Task: estimate the MS0 result for DyNi2P2 (I4/mmm).
Answer: formation energy per atom -0.96 eV/atom